Computed values

Within r2SCAN shifted to the HSE06 gap, SrCuSeF (space group P4/nmm) is found to have a calculated absorption threshold measured from the band-gap energy of 0.04 eV, a photon energy at which the direct absorption coefficient reaches 10 μm⁻¹ of 3.49 eV, a direct absorption coefficient at 589 nm of 0.00 per μm and an ideal solar cell efficiency for a 0.5 μm thick absorber with direct absorption only of 11.1 %.